Simulation summary

[r2SCAN+rVV10] Pt on Pd's site in free-standing monolayer PdS2 (pentagonal) (remark: not checked against measurements): formation energy when neutral (from fcc Pt and fcc Pd) = -0.12 eV
[a collision-limit estimate on PBE0-D3(BJ) with Lindemann falloff] gas-phase reaction PH3 → PH2 + H (remark: not checked against measurements): log10 of an upper bound on the rate constant in s⁻¹ (300 °C, in 100 Pa of N2) = -19.0
[r²SCAN] amorphous In-Ga-Zn-O (In:Ga:Zn = 1:4:1), Ga atom (neighbours O at 1.93, 1.97, 1.98, 2.02 and 2.34 Å; H at 1.62 Å; nearest metal Ga at 2.83 Å; 1.62 Å from the defect) at interstitial H (charge -1; as H on metal; nearest metals Ga at 1.6 Å, Ga at 2.2 Å, Ga at 3.2 Å, Ga at 3.3 Å and In at 3.4 Å) (remark: not checked against measurements; a learned potential made the glass; usually not the lowest form at this charge; includes a lasting rearrangement of the glass; without the cell's charged background, about 0.2 eV higher per unit of positive charge; with the core hole its sign may differ): initial-state Ga 1s binding-energy shift (relative to its element's mean in the defect-free film) = -0.50 eV, initial-state Ga 1s binding-energy shift (relative to the same atom without the defect) = -0.27 eV
[G₀W₀@r2SCAN + r2SCAN relaxation energies] monoclinic ZrO2 (No. 14), Cl(i) (remark: a lower state may be missing; a charge may not be stable; the host's gap may be too narrow; not converged with the cell's size; not checked against measurements): transition level above valence band (+1/0) = 2.02 eV, transition level above valence band (0/-1) = 1.73 eV
[HSE06 on r2SCAN geometries] amorphous In-Ga-Zn-O (In:Ga:Zn = 1:1:4), O atom (bonded to 2 In and 2 Zn; 2.76 Å from the defect) at interstitial H (charge +1; as a hydroxyl; nearest metals Ga at 2.5 Å, Zn at 2.5 Å, Zn at 2.6 Å, Zn at 2.7 Å and In at 2.8 Å) (remark: such values missed their lab check; a learned potential made the glass; the sign means little, as η is near 1): quadrupole coupling C_Q of ¹⁷O = -3.06 MHz
[ωB97X-D3(BJ)] pre-reactive complex for gas-phase ligand exchange between TaCl5 and SiH3N(CH3)2 to give Ta(N(CH3)2)Cl4 and SiH3Cl, multiplicity: singlet: entropy at 298 K and 1 bar relative to the separated reactants = -197.1 J/(mol K), total Hirshfeld charge on the first reactant's atoms = -0.15 e
[HSE06 on r2SCAN geometries] amorphous In-Ga-Zn oxide (In:Ga:Zn = 3:1:2), O atom (neighbours Zn at 1.89 Å (which has 4 O), Zn at 1.99 Å (5 O), In at 2.15 Å (5 O), In at 2.39 Å (4 O); 3.57 Å from the defect) at an O vacancy (charge 0; the missing O was bonded to 2 In and 1 Ga; nearest metals In at 1.7 Å, In at 1.9 Å, Ga at 2.3 Å, In at 3.3 Å and In at 3.7 Å) (remark: such values missed their lab check; a learned potential made the glass; it may ionize in a larger cell): quadrupole coupling C_Q of ¹⁷O = 1.88 MHz, field-gradient asymmetry η = 0.80
[transition-state theory on r2SCAN+rVV10] amorphous Al2O3 surface with an OH density of 7.2 nm⁻², isopropanol adsorbed, slab cell with a surface area of 1.11 nm² (remark: not checked against measurements; one patch of a glass that a learned potential made; the slab has a lower form): Arrhenius activation energy of molecular desorption (250 °C) = 1.11 eV, log10 of the prefactor of molecular desorption in s⁻¹ (250 °C) = 17.2, log10 of the rate constant of molecular desorption in s⁻¹ (150 °C) = 3.9, log10 of the rate constant of molecular desorption in s⁻¹ (250 °C) = 6.5, log10 of the rate constant of molecular desorption in s⁻¹ (350 °C) = 8.2, log10 of the rate constant of molecular desorption in s⁻¹ (450 °C) = 9.4
[PBEsol ΔSCF on r2SCAN+rVV10 geometries] GaN(10-10) (clean surface), surface N atom (bonded to 3 Ga, and to Si of the adsorbate; 0.2 Å above the adsorbate-free surface's top heavy atom) beside reacted SiMe3Cl (split into C2H6ClSi (on Ga and N) and CH3 (on Ga)), adsorption density 1.01 nm⁻² (remark: its lab check passed, but had no case like this; other products may be lower): core-level N 1s binding energy (from the vacuum level of the adsorbate-free surface, calibrated to one measured line) = 402.67 eV, core-level N 1s binding-energy shift (relative to the substrate's own line) = 0.59 eV
[LAK on r2SCAN geometries] amorphous oxide of In and Ga in the atomic ratio 1:2, In atom (neighbours O at 2.05, 2.12, 2.18, 2.21, 2.30 and 2.55 Å; nearest metal Ga at 3.15 Å; 5.31 Å from the defect) at an O vacancy holding one H (charge 0; as H on metal; the missing O was bonded to 1 In and 3 Ga; nearest metals Ga at 2.1 Å, In at 2.1 Å, Ga at 2.3 Å, Ga at 2.4 Å and Ga at 3.3 Å) (remark: not checked against measurements; a learned potential made the glass; the isotropic part lacks core polarization; this form is never the stable one in HSE06): isotropic ¹¹⁵In hyperfine coupling = 22.0 MHz, principal ¹¹⁵In hyperfine value (smallest in size) = 20.7 MHz, principal ¹¹⁵In hyperfine value (middle in size) = 20.9 MHz, principal ¹¹⁵In hyperfine value (largest in size) = 24.4 MHz
[r²SCAN] w-AlN with 50% Sc on the cation sublattice, ordered as complete columns parallel to c, Al24Sc24N48 cell at zero stress, uniform ferroelectric switching through the h-BN-like structure: spontaneous polarization (half the charge switched along c) = 91.6 μC/cm²
[rev-vdW-DF2//r2SCAN+rVV10] clean Si(111)-2×2 with adatoms, reaction SiH3Cl(g) → SiH3* + Cl* (dissociative adsorption; SiH3 goes to the Si rest atom and Cl to the Si adatom) at an adatom and the nearest rest atom (bare Si and bare Si), lateral cell size 1.54 nm² (remark: not checked against measurements): adsorption energy before reaction (negative if bound) = -0.40 eV, reaction energy (from the separated reactants to the product) = -1.96 eV
[rev-vdW-DF2] H adsorbed on Rh(111), most favorable site of the most weakly adsorbed atom at a surface coverage of 10.6 H atoms per nm² (6 per supercell), the rest left on the surface: vibrational frequency of H in the fixed host (lowest of three modes) = 776 cm⁻¹, vibrational frequency of H in the fixed host (middle of three modes) = 787 cm⁻¹, vibrational frequency of H in the fixed host (highest of three modes) = 1126 cm⁻¹
[BEEF-vdW on rev-vdW-DF2 geometries] bare monoclinic WO3(001) substrate, ordered monolayer of the sulfonic acid C4H10O3S (R-SO3H → RSO3* + H*, R = butyl, H* on a surface anion), 3.69 molecules per square nanometre, with 2 in the computational cell (remark: not checked against measurements; protons moved, so the layer isn't quite the equation's product): reaction energy per molecule (from the uncoated surface and the gas, negative if favourable) = -1.02 eV
[PBEsol on HSE06 geometries] HfZrO4 (Pc), vacancy of O next to a vacancy of O, polar orthorhombic phase, Hf and Zr in alternate (001) planes, charge +1, spin 1/2, on the O site with 1 Hf and 2 Zr at a mean 2.11 Å and the O site with 2 Hf and 2 Zr at a mean 2.19 Å, about C1 symmetry, nucleus: Zr with 5 O at 2.03 to 2.29 Å, 3.93 Å from the atom with the most spin: quadrupole coupling eQVzz/h of ⁹¹Zr = -32.7 MHz, net spin on the atom (in its Voronoi cell) = 0.154 electrons
[r²SCAN] amorphous In-Ga-Zn-O (In:Ga:Zn = 1:3:2), O atom (bonded to 2 Ga and 1 Zn; 3.08 Å from the defect) at an O vacancy holding two H (charge +2; as one H on metal and a hydroxyl; the missing O was bonded to 2 In and 1 Ga; nearest metals Ga at 1.9 Å, In at 2.1 Å, In at 2.2 Å, Ga at 3.2 Å and Ga at 3.2 Å) (remark: such values missed their lab check; a learned potential made the glass): quadrupole coupling C_Q of ¹⁷O = 5.79 MHz, field-gradient asymmetry η = 0.82
[B3LYP-D4/C-PCM] the second transition state in the aqueous cleavage of the Si-N bond of Si(NHSiH3)2(NH2)-NH2 (a cluster model of silicon nitride) by water (helped by H2PO4⁻), 3 further explicit waters, etchant at 1 mol/L, associative path; at this point: H transfer: Si-N distance (bond to the leaving group) = 2.079 Å, magnitude of the imaginary frequency = 250 cm-1
[PBE0-D3(BJ)//ωB97X-D3(BJ)] gas-phase dissociative ionization e⁻ + SeCl(NMe2) → SeCl⁺ + NMe2 + 2 e⁻ (remark: not checked against measurements): thermochemical threshold energy at 0 K = 11.55 eV
[RPBE//r2SCAN+rVV10] initially unpassivated InP(110) with chlorine adsorbed to an areal density of 1.4 atoms/nm², reaction HCl(g) → Cl(surface) + 1/2 H2(g), A = 1.47 nm² per surface cell (remark: r2SCAN+rVV10 missed its lab check on metals): mean reaction energy (from zero up to this coverage) = -0.40 eV
[ωB97M-V//ωB97X-D3(BJ)] dissociative electron ionisation of an isolated CH2ClBr molecule into CH2Cl⁺, atomic bromine and 2 outgoing electrons: thermochemical threshold energy at 0 K = 11.32 eV
[B2GP-PLYP-D3(BJ)//ωB97X-D3(BJ)] gas-phase dissociative ionization e⁻ + Ti(vinyl)(OMe)3 → Ti(OMe)3⁺ + C2H3 + 2 e⁻ (remark: not checked against measurements): thermochemical threshold energy at 0 K = 9.31 eV
[r2SCAN+rVV10] Sr-substituted polar orthorhombic HfO2 with Sr on 3.12% of cation sites and 1.56% of the O sites vacant to compensate it, polar-phase (001) in-plane lattice, ε∥ = -3%, this phase in its lowest-energy epitaxial orientation, single quasirandom Hf31SrO63 supercell: volume per cation site = 32.83 Å³, mean in-plane stress (positive if tensile) = -5.1 GPa
[DD-PBE0 + transition-state theory with r2SCAN prefactors] a-InGaZnO4 (cooled at 270 K/ps) with interstitial H, 168-atom cell, configuration 7 (remark: a learned potential made the glass; the activation energy is too high, to judge by measurements): log10 of the defect's diffusivity in cm²/s (charge +1, at 100 °C) = -18.5, log10 of the defect's diffusivity in cm²/s (charge +1, at 200 °C) = -14.7, log10 of the defect's diffusivity in cm²/s (charge +1, at 300 °C) = -12.2, log10 of the defect's diffusivity in cm²/s (charge +1, at 400 °C) = -10.5
[r2SCAN+rVV10] clean (111) facet of Cu, reaction HfCp(NMe2)3 → C11H22HfN3* + H* (by C-H scission; HfCp(NMe2)3 = (cyclopentadienyl)tris(dimethylamido)hafnium) at a full inhibitor layer of ethanol (bound by EtOH → C2H5O* + ½ H2; 4.7 per nm²), slab cell with a surface area of 1.48 nm² (remark: not checked against measurements; the inhibitors move aside, over an unknown barrier): transition-state energy (relative to the separated reactants) = 0.70 eV, activation barrier (from the adsorbed state) = 1.27 eV, shift of the transition-state energy by the inhibitor (inhibited less uninhibited surface, each at its best site) = 1.34 eV
[ωB97X-D3(BJ)] gaseous TeCl(SH)⁺, doublet, cation of: chloro(sulfanyl)tellurium: Hirshfeld charge on the Te atom = 0.68 e, Hirshfeld charge on the Cl atom = 0.07 e, Hirshfeld charge on the sulfanyl ligand = 0.25 e, Hirshfeld spin population on the Te atom = 0.66, Hirshfeld spin population on the Cl atom = 0.09, Hirshfeld spin population on the sulfanyl ligand = 0.25
[HSE06 ΔSCF on r2SCAN geometries] amorphous oxide of In and Ga in the atomic ratio 1:1, Ga atom (neighbours O at 1.86, 1.93, 1.93, 1.94 and 2.01 Å; nearest metal In at 2.98 Å), undefected host, quenched structure no. 2 (remark: not checked against measurements; a learned potential made the glass): core-level Ga 2p binding-energy shift (relative to its element's mean in the defect-free film) = -0.33 eV
[transition-state theory on r2SCAN+rVV10] bare W(110), tetrakis(dimethylamido)hafnium adsorbed on a full inhibitor layer of diethyl sulfide (bound by Et2S → C2H5S* + C2H5*; 2.7 per nm²), less one molecule per cell,, 1.48 nm² cell (remark: not checked against measurements; with estimated vibrations): Arrhenius activation energy of molecular desorption (250 °C) = 0.86 eV, log10 of the prefactor of molecular desorption in s⁻¹ (250 °C) = 19.1, log10 of the rate constant of molecular desorption in s⁻¹ (150 °C) = 8.8, log10 of the rate constant of molecular desorption in s⁻¹ (250 °C) = 10.8, log10 of the rate constant of molecular desorption in s⁻¹ (350 °C) = 12.1
[rev-vdW-DF2 on r2SCAN+rVV10 geometries] single Mn atom on freestanding pristine monolayer 1H-WS2 (remark: not checked against measurements; assumes that the spin changes freely): barrier to pass through the sheet from where it lands = 1.93 eV
[LC-ωPBE-D3(BJ)/SMD//B3LYP-D4 with no outer waters and a literature proton hydration energy] conversion of [Hf(C3H2O4)(OH)2(H2O)3] to [Hf(C3H2O4)(OH)3(H2O)]⁻ in water by H⁺ dissociation coupled with H2O elimination, ligand, in any protonation state: malonate (remark: the same calculation in ωB97M-V/SMD missed its lab check; the method's mean absolute error on like measurements is 4.1 log units): pKa at 25 °C = 2.1
[r2SCAN+rVV10 on rescaled rev-vdW-DF2 geometries] O substituting for one Pt atom at a depth of 4.0 Å in Si-terminated PtSi(011), axis convention b < a < c, O relaxes away from the substitutional site (remark: the same calculation in rev-vdW-DF2 missed its lab check on pure metals): substitution energy (O taken from gaseous H2O minus H2, Pt returned to solid Pt) = 1.18 eV
[HSE06] Mg on Hf's site in a stack of monoclinic HfO2(010) between TiN(001) electrodes with 3.7 more O per nm², 3.2 Å from the electrode's outer plane at interface 1, in the monoclinic HfO2, at a site bonded to 6 O, 9.4×10¹³ per cm² (remark: one site in one model): number of Bader electrons that the electrode gains from the defect = -0.74, Bader charge of the Mg atom = 1.76 e
[r2SCAN+rVV10//rev-vdW-DF2] solid Pb(C6H12NS2)2 (C6H12NS2 has SMILES CCN(C(=S)[S-])C(C)C), molecular crystal, space group C2/c, 2 formula units per primitive cell (remark: the same calculation in rev-vdW-DF2 missed its lab check on differences between like compounds): static sublimation energy (no vibrations) = 174.5 kJ/mol, sublimation enthalpy at 298 K (estimated as the static energy minus 2RT) = 169.6 kJ/mol